Calculations on cubic MgIrRhAl (F$\bar{4}$3m, No. 216) with rev-vdW-DF2 yield an E$_{f}$ of -0.77 eV per atom.
Calculations on orthorhombic V$_{4}$CN$_{3}$ (Pmm2, No. 25) with MACE-MPA-0 (machine-learned potential) yield an E$_{f}$ of -0.81 eV per atom.
Calculations on rhombohedral AgYTe$_{2}$ (R3m, No. 160) with DFT-r2SCAN yield an E$_{f}$ of -0.87 eV per atom.
Calculations on SrIrAl4Si2 (P4/mmm) with DFT-PBEsol yield an E$_{f}$ of -0.56 eV per atom.
With DFT (LDA), we obtain for cubic HfIr$_{3}$ (Pm$\bar{3}$m, No. 221) an E$_{f}$ of -0.78 eV per atom.
With r2SCAN+rVV10, we obtain for tetragonal NiTa$_{2}$S$_{6}$ (P4$_{2}$/mnm, No. 136) (remark: doubtful: it includes the strain energy of another functional's geometry) an E$_{f}$ of -0.90 eV per atom.
Calculations on monoclinic Ta$_{2}$S$_{5}$ (C2/m, No. 12) with DFT (LDA) (remark: doubtful: it includes the strain energy of another functional's geometry) yield an E$_{f}$ of -0.72 eV per atom.
Calculations on trigonal ZrTi$_{4}$NbN$_{6}$ (P3m1, No. 156) with PET-OMAD-S (machine-learned potential) yield an E$_{f}$ of -1.82 eV per atom.
Calculations on trigonal In$_{2}$Bi$_{2}$Se$_{5}$ (P$\bar{3}$m1, No. 164) with BEEF-vdW yield an E$_{f}$ of -0.41 eV per atom.
Calculations on monoclinic HfSn$_{2}$Se$_{4}$Te$_{2}$ (C2/m, No. 12) with HSE06+D3(BJ) (remark: doubtful: it relaxed to a cell whose proportions differ from the given one's by over 8%) yield an E$_{f}$ of -0.65 eV per atom.
With DFT-r2SCAN, we obtain for orthorhombic Al$_{3}$In$_{2}$NAs$_{4}$ (Imm2, No. 44) an E$_{f}$ of -0.43 eV per atom.
Calculations on orthorhombic Pb$_{3}$ZnSeTe$_{3}$ (Amm2, No. 38) with DFT-HSE06 yield an E$_{f}$ of -0.46 eV per atom.
Calculations on cubic MoSi (Pm$\bar{3}$m, No. 221) with DFT-r2SCAN yield an E$_{f}$ of -0.04 eV per atom.
Calculations on NbCu (P4/mmm) with MS2 yield an E$_{f}$ of 0.06 eV per atom.
With DFT-PBEsol, we obtain for Ta2Nb4Mo5W (Cm) an E$_{f}$ of -0.09 eV per atom.
With DFT-HSE06, we obtain for monoclinic CuAgGa$_{2}$Br$_{8}$ (C2, No. 5) an E$_{f}$ of -0.90 eV per atom.